{"compound": "gaseous ZnCl(acac)", "system": "name: (acetylacetonato)chlorozinc", "method": "B2GP-PLYP-D3(BJ)//ωB97X-D3(BJ)", "remark": "not checked against measurements", "vertical ionization energy [eV]": 9.28, "adiabatic ionization energy [eV]": 8.82, "vertical electron affinity [eV]": 0.15, "adiabatic electron affinity [eV]": 0.52, "anion vertical detachment energy [eV]": 0.81}
{"compound": "bare WC(0001), ending in W", "system": "reaction Hf(NMe2)4 → C8H23HfN4* + H* (by C-H scission; Hf(NMe2)4 = tetrakis(dimethylamido)hafnium), 0.88 nm² cell", "method": "optB88-vdW//r2SCAN+rVV10", "remark": "not checked against measurements", "reaction energy (from the separated reactants to the adsorbed products) [eV]": -4.85}